Simulation summary

ZnPb3Te4 (P-43m); DFT-HSE06 (remark: doubtful: the cell and its end members may not have kept one structure); energy of mixing from ZnTe and PbTe in the F-43m structure 51.32 meV/atom
Zn3PbTe4 (P-43m); TPSS; energy of mixing from ZnTe and PbTe in the F-43m structure 87.62 meV/atom